First-principles data

| Formula | Space group | System | Theory | Remark | Result |
|---|---|---|---|---|---|
| D022 zirconium trialuminide | - | - | GGA-PBEsol | - | C13 48.10 GPa; C33 210.1 GPa; C44 93.58 GPa; polycrystalline Poisson's ratio ν (Hill average) 0.182; v_L (polycrystal) 7.366 km s⁻¹; transverse acoustic velocity v_T in polycrystalline form 4.591 km s⁻¹ |
| Nb3Cu | #223 | using the Nb3Au cell parameters | r²SCAN | - | density of states within about 0.2 eV of the Fermi energy 1.429 states/eV per atom; arithmetic mean of the Voigt and Reuss shear moduli 55.87 GPa; Hill Young's modulus E_H 147.1 GPa; C11 241.0 GPa; C12 79.60 GPa; C44 43.51 GPa |
| Ti7AlN2 | #225 | - | rMS-RPBEl | - | density of states within about 0.2 eV of the Fermi energy 1.020 states/eV per atom |
| Cs4RbAuO2Se | #123 | - | AM05 | doubtful | hole conductivity effective mass (directional harmonic mean) 1.679 m0 |
| Zr2NiGa3 | #166 | - | PET-OMat-S (machine-learned potential) | - | average volume per atom 16.4 Å³ per atom |
| RhCu | #221 | - | optB88-vdW | - | average volume per atom 13.2 Å³ per atom |
| V5Pd | #12 | - | MEAM (force field) | doubtful: it relaxed to a cell whose proportions differ from the given one's by over 8% | average volume per atom 14.1 Å³ per atom |
| γ-MgH2 | Pbcn | -0.8% uniaxial strain along [010] | HSE | - | calculated VBM–CBM gap 4.70 eV |